Calculated properties

| formula | system | method | remark | result |
|---|---|---|---|---|
| glassy InGaZnO4 | O atom (bonded to 1 In, 1 Ga and 1 Zn at 1.79 to 2.16 Å), defect-free, melt-quenched sample 5 | r²SCAN | such values missed their lab check; a learned potential made the glass | ¹⁷O C_Q 4.93 MHz; electric field gradient asymmetry parameter 0.47 |
| low-cristobalite SiO2(101) (single-silanol coverage: 4.9 nm⁻²) | band of the Si-O stretch of OH bonded to Si (mixed with the bend of OH bonded to Si; motion of the slab's own bonds; 3 modes per cell) at the reacting site before the step O-H* + SiPh(OMe)3 → O-SiPh(OMe)2* + MeOH, simulation cell of 1.6 nm² | rev-vdW-DF2 | such values missed their lab check in r2SCAN+rVV10 | intensity-weighted mean harmonic frequency 881 cm-1 |